- corundum (Al2O3), germanium–germanium complex (Ge_Al–Ge_Al), charge +1, spin 1/2, about C3 symmetry, nucleus: Ge with 3 O at 1.89 Å, part of the defect and with the most spin: HSE06 hybrid DFT (remark: this charge is never the stable one; the isotropic part lacks core polarization) isotropic ⁷³Ge hyperfine constant -1560 MHz, b(⁷³Ge) (hyperfine tensor with A∥ = a + 2b) -3.91 MHz
- zinc blende SiGe, manganese interstitial, an ordered alloy, charge 0, spin 3/2, about C3v symmetry, nucleus: Ge with 4 Si at 2.38 to 2.40 Å, 4.9 Å from the atom with the most spin: PBEsol on HSE06 geometries (remark: the ground state is unsure; the isotropic part lacks core polarization) isotropic ⁷³Ge hyperfine constant -3.65 MHz, b(⁷³Ge) (hyperfine tensor with A∥ = a + 2b) -0.64 MHz
- quartz-type GeO2, silicon–aluminum complex (Si_Ge–Al_Ge), charge 0, spin 1/2, about C1 symmetry, nucleus: Ge with 4 O at 1.72 to 1.82 Å, 1.82 Å from the atom with the most spin: HSE06 hybrid DFT (remark: HSE06, which gave the structure, may spread the hole too far; the isotropic part lacks core polarization) isotropic ⁷³Ge hyperfine constant 14.5 MHz, b(⁷³Ge) (hyperfine tensor with A∥ = a + 2b) 0.38 MHz
- diamond-cubic Ge, antimony-vacancy complex (V_Ge–Sb_Ge), at the measured lattice, charge 0, spin 1/2, about Cs symmetry, nucleus: Ge with 3 Ge at 2.47 to 2.57 Å, 3.64 Å from the atom with the most spin, mean of 2 alike: HSE06 hybrid DFT (remark: the isotropic part lacks core polarization) isotropic ⁷³Ge hyperfine constant -13.2 MHz, b(⁷³Ge) (hyperfine tensor with A∥ = a + 2b) -0.44 MHz
- baddeleyite (ZrO2), hafnium–germanium complex (Hf_Zr–Ge_Zr), charge -1, spin 1/2, about C1 symmetry, nucleus: Ge with 3 O at 1.84 to 1.87 Å, part of the defect and with the most spin: DD-PBE0 on HSE06 geometries (remark: this charge is never the stable one; the isotropic part lacks core polarization) isotropic ⁷³Ge hyperfine constant -1059 MHz, b(⁷³Ge) (hyperfine tensor with A∥ = a + 2b) -15.3 MHz
- hexagonal La2O3 in P-3m1, nitrogen–germanium complex (N_O–Ge_La), charge +1, spin 1/2, on the O site with 4 La at a mean 2.39 Å, about C1 symmetry, nucleus: Ge with 3 O at 1.78 to 1.82 Å and 1 N at 1.83 Å, part of the defect, 1.83 Å from the atom with the most spin: DD-PBE0 on HSE06 geometries (remark: this charge is never the stable one; the isotropic part lacks core polarization) isotropic ⁷³Ge hyperfine constant 22.8 MHz, b(⁷³Ge) (hyperfine tensor with A∥ = a + 2b) -0.60 MHz